hexagonal Tc3ThB2 (space group P6/mmm, no. 191), (11-21) facet / DFT (r2SCAN) / work function Φ: 3.8 eV
Cr3Ru2HgGe (space group P4/nmm), (001) surface / DFT (r2SCAN) / work function Φ: 4.3 eV
MnGa2 (space group P-1), (1-11) surface / DFT (r2SCAN) / work function Φ: 4.2 eV
ScPt7 (space group Fm-3m), (110) surface / DFT (r2SCAN) / work function Φ: 5.0 eV
rhombohedral Ti2BN (space group R-3m, no. 166), (0001) facet / DFT (r2SCAN) / work function Φ: 4.8 eV
orthorhombic CuPt2B (space group Pnma, no. 62), (100) facet / DFT (r2SCAN) / work function Φ: 5.2 eV
A15 SnMo3, (100) facet / DFT (r2SCAN) / work function Φ: 4.3 eV
Nd2Ni2In (space group Cmmm), (111) surface, no spin / DFT (r2SCAN) / work function Φ: 3.4 eV
Ti4Ru7As6 (space group Im-3m), (211) surface / DFT (r2SCAN) / work function Φ: 4.3 eV
hexagonal Ga15Ho8Sb (space group P-6m2, no. 187), (11-22) facet / DFT (r2SCAN) / work function Φ: 4.1 eV
tetragonal Nb4CN2 (space group I4/mmm, no. 139), (100) facet / DFT (PBEsol) / work function Φ: 3.5 eV
Pd2HfGa (space group P63/mmc), (10-16) surface / DFT (PBEsol) / work function Φ: 4.0 eV
MnFe5Si4 (space group C2/m), (31-2) surface / DFT (r2SCAN) / work function Φ: 4.7 eV
orthorhombic AlTi3GeSi4 (space group Cmcm, no. 63), (001) facet / DFT (r2SCAN) / work function Φ: 4.5 eV
monoclinic GaFe8 (space group C2/m, no. 12), (010) facet / DFT (r2SCAN) / work function Φ: 4.8 eV
Ba2RhH6 (space group Fm-3m), (110) surface / DFT (r2SCAN) / work function Φ: 2.2 eV
B1 ZrC, (100) facet / DFT-LDA / work function Φ: 4.4 eV [expt.: ZrC (Fm-3m): work function 3.8 eV]
tetragonal Rh2SrGe2 (space group I4/mmm, no. 139), (001) facet / DFT (r2SCAN) / work function Φ: 1.6 eV
rhombohedral ZrSc2N2 (space group R-3m, no. 166), (0001) facet / r2SCAN+rVV10 / work function Φ: 3.9 eV
rhombohedral Ga3Ni2Li3 (space group R-3m, no. 166), (0001) facet, no spin / DFT (r2SCAN) / work function Φ: 3.0 eV
α-Hg (space group R-3m), (0001) surface / r2SCAN+rVV10 / work function Φ: 4.7 eV [expt.: Hg (solid, R-3m): work function 4.49 eV (83 to 234 K, photoelectric threshold)]
FeNi2Rh (space group P4/mmm), (212) surface / DFT (r2SCAN) / work function Φ: 4.5 eV
half-Heusler SnIrTa, (110) facet / DFT (r2SCAN) / work function Φ: 4.5 eV
orthorhombic LaCaSi2 (space group Pmmn, no. 59), (001) facet, another cut / DFT (r2SCAN) / work function Φ: 2.3 eV
orthorhombic SnLaGe (space group Cmcm, no. 63), (111) facet / DFT (r2SCAN) / work function Φ: 3.5 eV
hexagonal AcSi2 (space group P6/mmm, no. 191), (21-30) facet / r2SCAN+rVV10 / work function Φ: 3.6 eV
orthorhombic Sc3CO2 (space group Immm, no. 71), (010) facet / DFT (r2SCAN) / work function Φ: 2.6 eV
WB3 (space group P-3m1), (11-20) surface / DFT (r2SCAN) / work function Φ: 4.8 eV
monoclinic Hf2N3H2 (space group C2/m, no. 12), (110) facet / r2SCAN+D4 / work function Φ: 2.0 eV
cubic Pd6Mn2B (space group Fm-3m, no. 225), (331) facet / DFT (r2SCAN) / work function Φ: 4.4 eV
monoclinic GaY5SiS3 (space group Cm, no. 8), (010) facet / DFT (r2SCAN) / work function Φ: 3.4 eV
tetragonal Al2NbHf (space group I4/mmm, no. 139), (111) facet / DFT (r2SCAN) / work function Φ: 4.1 eV